First-principles data

* TiGeO4 [Cmmm, #65], neutral O vacancy: DFT-r2SCAN (remark: unsure) M_tot(with vacancy) − M_tot(pristine) 0.00 Bohr magnetons
* Hf3N4 [R-3m, #166], neutral N vacancy: DFT-r2SCAN M_tot(with vacancy) − M_tot(pristine) 0.00 Bohr magnetons
* Sr2PaN3 [Fddd, #70], neutral N vacancy: DFT-r2SCAN M_tot(with vacancy) − M_tot(pristine) 0.00 Bohr magnetons
* LiSr2BiTe [P63/mmc, #194], neutral Te vacancy: r2SCAN+rVV10 M_tot(with vacancy) − M_tot(pristine) 0.00 Bohr magnetons
* CsCl-type MgRh [Pm-3m], neutral Rh vacancy: DFT-r2SCAN M_tot(with vacancy) − M_tot(pristine) 0.00 Bohr magnetons
* Ti24Nb25Ge23 [Pm, #6], neutral Nb vacancy: DFT-r2SCAN M_tot(with vacancy) − M_tot(pristine) 0.00 Bohr magnetons
* LiY2SbO6 [P21/c, #14], neutral O vacancy: DFT-r2SCAN M_tot(with vacancy) − M_tot(pristine) 0.00 Bohr magnetons
* Hg11Cd9Te4S16 [P-4, #81], neutral Cd vacancy: r2SCAN+rVV10 M_tot(with vacancy) − M_tot(pristine) 0.00 Bohr magnetons
* CuAlSi2P4 [I-4, #82], neutral Cu vacancy: DFT-r2SCAN M_tot(with vacancy) − M_tot(pristine) 0.00 Bohr magnetons
* GeSi6N4 [P21, #4], neutral N vacancy: DFT-r2SCAN M_tot(with vacancy) − M_tot(pristine) 1 Bohr magnetons
* Mg5Ni3Ta4O18 [P3, #143], neutral O vacancy: r2SCAN+U M_tot(with vacancy) − M_tot(pristine) 0.00 Bohr magnetons
* Bi4W2TeO15 [C2/c, #15], neutral O vacancy: r2SCAN+U M_tot(with vacancy) − M_tot(pristine) 0.00 Bohr magnetons